{"formula": "NiSi2 (nickel disilicide)", "sg": "Fm-3m", "case": "one H atom captured by the Si monovacancy, 1 Ni and 1 Si around the hydrogen atom", "xc": "DFT (r2SCAN)", "remark": "rough, from a coarse k-mesh", "relaxation volume [Å³]": -6.7}
{"formula": "MnCl2(10-14) surface", "case": "reaction Mn(THF)2* + 2 Cl* → Mn vacancy + MnCl2(THF)2(g) at a top Mn atom (originally bonded to 5 Cl), 1.58 nm² supercell", "xc": "r2SCAN+rVV10", "remark": "not checked against measurements; a state may be metastable", "desorption energy of the etch product [eV]": 2.44}
{"formula": "H_i in a-In-Sb-O (In:Sb = 5:1)", "case": "averaged across sites", "xc": "HSE06 (relaxed in HSE06) + transition-state theory with r2SCAN prefactors", "remark": "a learned potential made the glass; not checked against measurements; in r2SCAN it would probably ionise first at some sites", "log10 of the lowest-barrier hop's rate per second (charge -1, H moves among the metals, at 100 °C)": 5.9, "log10 of the lowest-barrier hop's rate per second (charge -1, H moves among the metals, at 250 °C)": 7.9, "log10 of the lowest-barrier hop's rate per second (charge -1, H moves among the metals, at 400 °C)": 9.1}
{"formula": "a bilayer of ZrSSe (S-Zr-Se from the bottom) on ZrSe2 in AbC AcB stacking", "case": "sites lettered from the bottom, anions in capitals, strained to a common lattice", "xc": "r2SCAN+rVV10", "remark": "not checked against measurements", "interlayer spacing between the facing atomic planes [Å]": 3.115, "electrostatic potential step (vacuum above minus below) [mV]": -45.6, "interlayer shear mode of rigid layers [cm-1]": 13.9, "interlayer breathing mode of rigid layers [cm-1]": 31.8, "electron transfer from the lower layer to the upper [×10¹² cm⁻²]": -0.54}
{"formula": "amorphous In-Ga-Zn-O (In:Ga:Zn = 1:2:1)", "case": "O atom (bonded to 3 Ga at 1.84 to 1.90 Å), quenched, defect-free, sample ID 7", "xc": "LAK on r2SCAN geometries", "remark": "such values missed their lab check; a learned potential made the glass", "quadrupole coupling C_Q of ¹⁷O [MHz]": 4.93}
{"formula": "bilayer of a-HfO2 on top of a-InGaZnO4", "case": "Hf atom (bonded to 7 O at 1.93 to 2.40 Å; bonded to the added O; 3.9 Å into the amorphous HfO2 from the interface) at interstitial O (charge +1; spin moment 1 μB; 4.2 Å into the amorphous HfO2 from the interface) in a stack", "xc": "r2SCAN ΔSCF on HSE06 geometries", "remark": "atoms' shifts narrowly missed their lab check; one small model of the interface; the mean of any spin-split line; includes a wider rearrangement of the stack; atoms move off their sites; the frozen core made Hf's shifts 21% too large in test molecules", "core-level Hf 4f binding-energy shift (relative to the mean line inside the amorphous HfO2 without the defect) [eV]": -0.01}
{"formula": "otherwise hydrogen-terminated Si(110) surface", "case": "band of the bend of SiH bonded to two Cl and Ge (the lower in wavenumber of 2 such; one mode per cell) at the reacting site after the step SiHCl3(g) → SiHCl2* + Cl* (at two bonded surface atoms (bare Ge and bare Ge)), 1.3 nm² surface cell", "xc": "DFT (PBEsol)", "remark": "the product may have lower forms", "harmonic wavenumber [cm-1]": 698}
{"formula": "HfS2 (P-3m1) with V replacing 2.08% of the Hf atoms, i.e. 3.1×10²⁰ V atoms per cm³", "case": "bulk layered material, ordered neutral dopants, lattice constants fixed at pristine r2SCAN+rVV10 values, SOC neglected", "xc": "r2SCAN on r2SCAN+rVV10 geometries", "remark": "not checked against measurements", "mean energy of the majority-spin V d level in the valence band (above the valence band edge) [eV]": -0.13, "bottom of the majority-spin V d level in the valence band (above the valence band edge) [eV]": -0.19, "top of the majority-spin V d level in the valence band (above the valence band edge) [eV]": -0.08, "filling of the majority-spin V d level in the valence band [%]": 100, "share on V of the majority-spin V d level in the valence band [%]": 52}
{"formula": "monoclinic ZrO2", "sg": "P21/c", "case": "N on O's site next to Si on Zr's site, in its lowest form at each charge", "xc": "hybrid DFT (HSE06)", "remark": "the supercell may bias an open shell's anisotropy; not checked against measurements", "slope of the formation energy with tensile biaxial strain in the (001) plane (charge +2, Fermi level at the valence band top) [meV/%]": 70, "slope of the formation energy with tensile strain under uniaxial stress along [100] (charge +2, Fermi level at the valence band top) [meV/%]": 61}
{"formula": "interstitial H near the HfSiO4/Si(001) interface", "case": "0.2 Å into the amorphous HfSiO4 from interface 1, the upper (001) face of Si against HfSiO4, bonded to 1 Si at charge +1, bonded to 1 Si at charge -1, Fermi level at the VBM of Si, against H2 molecules", "xc": "HISS", "remark": "one site in one model; not converged with the cell's size; not checked against measurements", "formation energy (charge +1) [eV]": -1.22}
{"formula": "zinc-blende ZnS", "case": "C interstitial defect (C_i)", "xc": "r2SCAN with HSE06 band edges", "remark": "a lower state may be missing; such peaks were too low in GaN", "emission peak if radiative (electron capture at charge +1) [eV]": 1.40}
{"formula": "gallium-doped ZrO2 in the polar Pca2_1 phase, Ga on 6.25% of cation sites with compensating V_O on 1.56% of O sites", "case": "(111) layer under equibiaxial strain of +2%, one Zr30Ga2O63 special quasi-random cell, domain-wall-free switching through Pbcm with oxygen displaced across the cation layers", "xc": "HSE06 on r2SCAN+rVV10 geometries", "remark": "not checked against measurements", "switching barrier [meV per formula unit]": 178.2}
{"formula": "the product complex of the gas-phase ligand exchange TaBr5 + Al(N(CH3)2)3 → Ta(N(CH3)2)Br4 + Al(N(CH3)2)2Br", "case": "singlet", "xc": "ωB97M-V//ωB97X-D3(BJ)", "remark": "not checked against measurements", "enthalpy at 298 K relative to the separated reactants [kJ/mol]": -223.1}
{"formula": "ZnInGaO4 (indium gallium zinc oxide)", "sg": "R3m", "case": "Na substitutional on In (Na_In), ordered supercell, charge state 0, isotropic average", "xc": "HSE06 (partly with r2SCAN force constants) + T-matrix and Boltzmann transport", "remark": "the same calculation in r2SCAN missed its lab check; the real, disordered material conducts heat much less well", "lattice thermal conductivity at 300 K (1e17 defects/cm³) [W/(m K)]": 24.6, "lattice thermal conductivity at 300 K (1e18 defects/cm³) [W/(m K)]": 24.5, "lattice thermal conductivity at 300 K (1e19 defects/cm³) [W/(m K)]": 23.1, "lattice thermal conductivity at 300 K (1e20 defects/cm³) [W/(m K)]": 16.8, "lattice thermal conductivity at 300 K (1e21 defects/cm³) [W/(m K)]": 7.85}
{"formula": "zinc-blende SiGe", "sg": "F-43m", "case": "Sn-vacancy pair (Sn_Ge–V_Si), an ordered alloy, charge -1, spin 1/2, about Cs symmetry, nucleus: Si with 4 Ge at 2.40 to 2.46 Å, 4.54 Å from the atom with the most spin", "xc": "r2SCAN on HSE06 geometries", "remark": "sensitive to the k-mesh", "net spin on the atom (in its Voronoi cell) [electrons]": -0.008}
{"formula": "fluorinated monoclinic ZrO2(-111), with 18.0 F per nm²", "case": "reaction Zr(N2H4)* + 4 F* → Zr vacancy + ZrF4(N2H4)(g) at a top Zr atom (originally bonded to 6 F; already out on the surface, 6.4 Å from its lattice site), in a rebuilt form of the surface, 1.33 nm² cell", "xc": "ωB97M-V//r2SCAN+rVV10", "remark": "not checked against measurements; a state may be metastable; includes a rearrangement of the surface; the surface has many rebuilt forms, and lower ones may exist; the surface is metastable, as it has a lower form", "desorption energy of the etch product [eV]": 2.93}
{"formula": "InF3 (bulk)", "sg": "R-3c", "case": "etch reaction InF3(s) + 2 N2H4(g) → InF3(N2H4)2(g)", "xc": "r2SCAN+rVV10", "overall reaction energy per atom removed [eV]": 0.72}
{"formula": "elementary step SiH3CH3* → CH3* + SiH3* over the Si termination of TaSi2(10-12) in the presence of preadsorbed bromine (7.9 atoms/nm²)", "case": "supercell area of 1.53 nm²", "xc": "r2SCAN+rVV10//rev-vdW-DF2", "remark": "the same calculation in rev-vdW-DF2 missed its lab check on clean surfaces' barriers; the layer has a lower arrangement that the search missed; the surface itself rearranges; the layer rearranges into a higher form than its reference, and a lower one may exist; may include a further rebuilding of the surface; the clean surface's value is doubtful", "energy of the transition state less that on the clean surface, both relative to the gas [eV]": 3.67}
{"formula": "α-quartz silica", "case": "As-Hf pair (As_Si–Hf_Si), charge 0, spin 1/2, about C1 symmetry, nucleus: As with 4 O at 1.72 to 1.86 Å, part of the defect and with the most spin", "xc": "DD-PBE0 on HSE06 geometries", "remark": "this charge is never the stable one; the isotropic part lacks core polarization", "isotropic ⁷⁵As hyperfine coupling a [MHz]": 4167, "axial ⁷⁵As hyperfine coupling b (A∥ = a + 2b) [MHz]": 116}
{"formula": "Cl-modified Al(100) (3.1 Cl nm⁻² added to the bare surface)", "case": "recoil ejection of AlCl from the surface, kick along the outward normal to the group fragment of 1 Al and 1 Cl as a whole, which has 1 Al-Al and 2 Al-Cl bonds to the surface and whose Al lies 1.87 Å below the highest atom, 1.27 nm² cell at 0 K, one trajectory after a recoil of 5.009 eV", "xc": "r2SCAN molecular dynamics", "greatest force pulling the fragment of 1 Al and 1 Cl back [eV/Å]": 2.67, "rise of the fragment of 1 Al and 1 Cl at the greatest force [Å]": 0.96, "angle of its flight from the normal (as the fragment of 1 Al and 1 Cl comes clear) [degrees]": 39, "kinetic energy of its lateral motion (as the fragment of 1 Al and 1 Cl comes clear) [eV]": 0.05, "kinetic energy of its rotation and vibration (as the fragment of 1 Al and 1 Cl comes clear) [eV]": 0.29, "kinetic energy of the slab (as the fragment of 1 Al and 1 Cl comes clear) [eV]": 0.51}
{"formula": "substitutional Sn at the Zr site 4.3 Å below the Si-terminated ZrSi2(021) surface", "case": "lattice parameters c < a < b", "xc": "RPBE on rescaled rev-vdW-DF2 geometries", "remark": "the same calculation in rev-vdW-DF2 missed its lab check on pure metals", "substitution energy (Sn taken from solid α-Sn, Zr returned to solid Zr) [eV]": 5.11}
{"formula": "greenockite (cadmium sulphide)", "case": "Br substitutional on S (Br_S)", "xc": "HSE06 + a hydrogenic model with r2SCAN's band mass", "remark": "this method missed its lab check", "transition level above valence band (+1/0) [eV]": 2.20, "transition level below conduction band (+1/0) [eV]": 0.03, "lab value": "CdS (P63mc): defect level below the conduction band = 0.03 eV (for Br, donor, S site), defect level below the conduction band = 0.03 eV (for Br, donor, on S site)"}
{"formula": "NiAl", "sg": "Pm-3m", "case": "randomly placed Ge atoms on Al sites, 6.1 per 100 lattice sites, or 12% of the Al sites, atoms at rest, averaged over directions", "xc": "LDA + Kubo-Greenwood on PBEsol geometries", "residual resistivity [μΩ cm]": 3.5, "residual resistivity per defect concentration [μΩ cm per % of sites]": 0.57}
{"formula": "VN (vanadium nitride)", "sg": "P-6m2", "case": "Pd diffusing by the vacancy mechanism, on the N sublattice, in a pair with one N vacancy", "xc": "optB86b-vdW on r2SCAN geometries", "remark": "not checked against measurements; an upper bound; activation energies built on it missed their lab check", "migration barrier (within the (001) plane) [eV]": 3.28, "upper bound on the migration barrier (in all three dimensions) [eV]": 3.83, "top of the highest hop in which the guest moves (above the lowest guest-vacancy pair) [eV]": 1.16}